{"formula": "dissociation of adsorbed CH3CH(CH3)OH into adsorbed CH3CH(CH3)O and H on Cl-precovered Ru(0001) (5.9 Cl atoms per nm²)", "case": "1.02 nm² surface supercell", "xc": "optB88-vdW//rev-vdW-DF2", "remark": "the same calculation in rev-vdW-DF2 missed its lab check on clean surfaces' barriers; any barrier to entering the layer is left out", "energy of the activated complex relative to the reactant in the gas phase [eV]": -0.10}